{"formula": "H interstitial near the amorphous ZrO2/amorphous Al2O3 interface", "case": "2.8 Å from interface 1 in a-ZrO2, bonded to 1 O for q = +1 and to 2 Zr for q = -1", "xc": "HSE06", "remark": "one site in one model; the H stays a proton, with its electrons on the stack's own atoms; this method missed its lab check", "isotropic 91Zr hyperfine parameter at the most spin-polarized atom in charge state 0 [MHz]": 57.3}